Computed values

When YCuSi [P6̄m2] is calculated with r²SCAN, the Y 4d partial density of states at the Fermi level per eV per Y atom is 0.80, the Cu 3d partial density of states at the Fermi level per eV per Cu atom is 0.12 and the Si 3p partial density of states at the Fermi level per eV per Si atom is 0.37.